Simulation summary

optB86b-vdW run on BeCuAgSnTe₄ (I4̄) finished: energy of mixing from BeCu2SnTe4 and BeAg2SnTe4 in the I-4 structure = 1.318 meV/atom